Simulation summary

When Ba8SrZn7As8F8 [I-4m2] is calculated with r2SCANh, the ΔHf is -2.15 eV/atom. When Cu₄Ga [I4/m] is calculated with r2SCAN, the ΔHf is -0.08 eV/atom. We ran r2SCAN on Sc₂Mg₂C [R3̄m] and found that its ΔHf is -0.36 eV/atom. We ran r2SCAN+rVV10 on SrCa₄O₅ [C2/m] and found that its ΔHf is -3.21 eV/atom.